Calculated properties

Crystal; System; Functional; Remark; Length of the new Si-H bond in the product [Å]
H/Si₀.₅Ge₀.₅(100)-(2×1) at a coverage of one H on each dimer atom; "etch step H(g) → H (on the site's neighbour Si), with none of the surface's bonds parted (the first reaction of H• near the Ge-Si back bond of (*Ge)(*Si)GeH2; once the site has reacted with 1 H2), near the site: one Si that starts bonded to Si at 2.35, Si at 2.37, Si at 2.38 and Ge at 2.39 Å, 1.22 nm² cell"; r2SCAN+rVV10; one random arrangement of the alloy; 1.57